{"compound": "ZnV₂O₆", "space_group": "C2", "system": "point defect Cr_Zn, 1/4 substitution", "method": "DFT (PBEsol)", "remark": "doubtful: this method may have relaxed the cell to another structure than the given one", "substitutional energy [eV]": -0.75}
{"compound": "CsBH4", "space_group": "F-43m", "system": "(001) surface, 3.6 Å film", "method": "r²SCAN+D3(BJ)", "VBM depth below vacuum [eV]": 6.56}
{"compound": "Ti₂Co", "space_group": "I4/mcm", "method": "DFT (LDA)", "density of electronic states g(E) within roughly 0.4 eV on either side of the Fermi level [states/eV per atom]": 1.337}
{"compound": "Zr₄CuSe₄S₄", "space_group": "I4̄m2", "method": "DFT (PBEsol)", "density of electronic states g(E) within roughly 0.4 eV on either side of the Fermi level [states/eV per atom]": 0.293}
{"compound": "La₃AgO₆", "space_group": "P2/m", "system": "point defect Ra_La (6-fold site), 1/12 substitution", "method": "hybrid DFT (HSE06)", "calculated widest gap in the density of states around EF [eV]": 1.945, "calculated ε(lowest unoccupied) − ε(highest occupied) [eV]": 0.370, "net μ_spin per cell [μ_B]": 1, "maximum site-projected spin moment [μ_B]": 0.202}
{"compound": "HfZr3P4", "space_group": "Pm-3m", "method": "DFT (r2SCAN)", "density of electronic states g(E) within roughly 0.4 eV on either side of the Fermi level [states/eV per atom]": 0.440}
{"compound": "AuBiTe₃", "space_group": "Cmc2₁", "method": "PBE0-1/3", "calculated bandgap energy [eV]": 1.44}
{"compound": "MoFeRhNi", "space_group": "I4̄m2", "method": "DFT (r2SCAN)", "a-axis lattice constant [Å]": 3.703, "lattice parameter c [Å]": 7.517}
{"compound": "benitoite-type BaSi₄O₉", "system": "point defect B_Si (6-fold site), 1/8 substitution", "method": "DFT (PBEsol)", "substitutional energy [eV]": 5.23}
{"compound": "MnP-type PtSi", "method": "HISS", "density of electronic states g(E) within roughly 0.2 eV on either side of the Fermi level [states/eV per atom]": 0.171}
{"compound": "MgSb₂F₈", "space_group": "C2/m", "method": "PET-MAD-S 1.6+D3(BJ) (machine-learned potential)", "volume [A^3/atom]": 13.9}
{"compound": "PbClBr", "space_group": "Pnma", "system": "point defect Sn_Pb, 1/8 substitution", "method": "hybrid DFT (HSE06)", "substitutional energy [eV]": 0.64}
{"compound": "Fe₄CoSi", "system": "(101) surface slab, ≈11-Å-thick layer with the outermost Fe substituted by Mn, indices in the ordered crystal's lattice basis", "method": "DFT (r2SCAN)", "calculated bandgap energy [eV]": 0.00}
{"compound": "Ag₅F₃Br₂", "space_group": "C2/m", "system": "(1 0 0) surface, thickness t = 5.1 Å", "method": "HSEsol+SOC", "electron affinity [eV]": 4.62}
{"compound": "Ga₂Al₂P₃As", "space_group": "P3m1", "system": "(112̄0) surface, thickness t = 3.9 Å", "method": "hybrid DFT (HSE06)", "calculated minimum direct energy gap [eV]": 2.906}
{"compound": "TiPtS3Se", "space_group": "Cm", "system": "neutral S vacancy (site 1 of 3), 36-atom cell", "method": "r²SCAN+D3(BJ)", "average nearest-neighbor outward relaxation at the defect site [Å]": 0.158, "greatest distance moved by any host atom [Å]": 0.237}